First-principles data

* initially clean Si(100)-p(2×2) (asymmetric dimers) with 6.8 HBr/nm² added, recoil ejection of H from the surface, kick along the outward normal to the H atom, which has 1 H-Si bond to the surface and lies 1.61 Å below the highest atom, 1.18 nm² cell at 0 K: PBEsol on r2SCAN geometries (remark: the same calculation in r2SCAN missed its lab check on differences between elements' cohesive energies) frozen-atom removal energy (to take neutral H far away with every atom frozen) 3.63 eV
* fluorinated α-Al2O3(0001), with 15.3 bridging F per nm², then modified (O replaced by 2 F: 2.2 per nm²), recoil ejection of AlF from the surface, kick along the outward normal to the group AlF as a whole, which has 4 Al-F bonds to the surface and whose Al lies 1.34 Å below the highest atom, 1.37 nm² cell at 0 K: HSE06 on r2SCAN geometries (remark: not checked against measurements) frozen-atom removal energy (to take neutral AlF far away with every atom frozen) 13.96 eV
* initially bare Ru(0001), then modified (added O: 5.3 per nm²), recoil ejection of O from the surface, kick along the outward normal to the O atom, which has 3 O-Ru bonds to the surface and is outermost, 0.76 nm² cell at 0 K: r2SCAN (remark: this method missed its lab check on differences between elements' cohesive energies) frozen-atom removal energy (to take neutral O far away with every atom frozen) 5.37 eV
* rearranged form of amorphous HfO2 with F, then modified (added HF: 3.3 per nm²), recoil ejection of OH from the surface, kick along the outward normal to the group OH as a whole, which has 3 O-Hf bonds to the surface and whose O lies 3.07 Å below the highest atom, 1.19 nm² cell at 0 K: RPBE on r2SCAN geometries (remark: not checked against measurements; a learned potential made the glass) frozen-atom removal energy (to take neutral OH far away with every atom frozen) 6.02 eV